formula; space group; case; method; result
CaAg3Al2; Cmmm; -; PBEsol; enthalpy of formation -0.30 eV atom⁻¹
ThCr2Si2-type SrCo2Si2; -; +1% biaxial strain in (001), no Poisson relaxation; r2SCAN; "⟨dNN⟩ 2.447 angstrom; minimum first-shell distance around Sr 3.227 angstrom; longest Sr bond length in the first coordination shell 3.355 angstrom"
SrBiS2Cl; C2/m; -; PET-MAD-S 1.6 (machine-learned potential); enthalpy of formation -1.55 eV atom⁻¹
Janus SnSSe; -; +3% axial strain in the [11-20] direction; LDA; computed Eg (direct) 0.791 eV